First-principles data

We ran r²SCAN+D3(BJ)-ATM on Li substituting for Se (site 2 of 3) in ZrSe3 (space group P21/m) (1 in 24) (remark: doubtful: it includes the strain energy of another functional's geometry) and found that its substitution energy is -1.28 eV.

We ran DFT (r2SCAN) on Ta substituting for Nb in TiNbWAl9 (space group Cm) (1 in 5) and found that its substitution energy is 0.44 eV.